Compound, Method, Remark, Result
Ru₅Si₃(110)/Mg₃Sb₂(0001) stack, r2SCAN+rVV10 with HSE06 band edges, this method failed a lab check: a barrier's change between two metals on one substrate, Φ_Bn 0.0870 eV; Φ_Bp 0.431 eV
CuCl(110) on a Ga₂Se₃(010) substrate, r2SCAN+rVV10 with HSE06 band edges, -, hole barrier from CuCl into Ga₂Se₃ 0.568 eV; electron barrier from Ga₂Se₃ into CuCl 0.876 eV
In₀.₂₅Ga₀.₇₅N/In₀.₁₂₅Al₀.₈₇₅N heterojunction on a (101̄0) GaN substrate, HSE06+SOC, this method failed a lab check: barrier for holes, hole barrier from In₀.₂₅Ga₀.₇₅N into In₀.₁₂₅Al₀.₈₇₅N 0.599 eV
ZrNCl/GeS heterobilayer, r2SCAN+rVV10, -, E_b 13.8 meV Å⁻²; interlayer spacing 3.31 Å; interfacial dipole -0.112 eV